Calculated properties

rhombohedral Ga2PAs (#160), ordered R3m structure with 12% unlike-atom pairs by DFT (PBE) → total energy with respect to the R3m configuration with 25% unlike-atom pairs -0.090 meV atom⁻¹
rhombohedral GaAlP2 (#160), ordered R3m structure with 50% unlike-atom pairs by MACE-MPA-0 (machine-learned potential) → total energy with respect to the R3m configuration with 25% unlike-atom pairs 2.351 meV atom⁻¹
rhombohedral In5Al3P8 (#160), ordered R3m structure with 12% unlike-atom pairs by DFT (PBEsol) → total energy with respect to the R3m configuration with 25% unlike-atom pairs 1.315 meV atom⁻¹